Crystal	Symmetry	Case	Theory	Theoretical E_gap [eV]
Y2Sc2AlN5	C2/m	(100) face, 9.4 Å slab	r2SCAN	0.00